Computed values

amorphous InGaZnO4 (cooled at 270 K/ps), In atom (neighbours O at 2.02, 2.08, 2.10, 2.27 and 2.35 Å; nearest metal In at 3.28 Å; 6.81 Å from the defect) at an O vacancy holding one H (charge 0; as H on metal; the missing O was bonded to 2 In and 1 Zn; nearest metals In at 1.8 Å, In at 2.0 Å, In at 2.6 Å, Ga at 3.2 Å and Ga at 3.3 Å) / r2SCAN meta-GGA (remark: not checked against measurements; a learned potential made the glass; this method's Ga and In couplings were 30 to 70% too small in two measured radicals; the isotropic part lacks core polarization; this form is never the stable one in HSE06) / ¹¹⁵In Fermi contact hyperfine coupling: 50.9 MHz / A_min(¹¹⁵In) (hyperfine principal value of smallest magnitude): 49.4 MHz / second-strongest principal hyperfine coupling to the indium-115 nucleus: 49.5 MHz / ¹¹⁵In hyperfine coupling tensor principal component (largest in magnitude): 53.6 MHz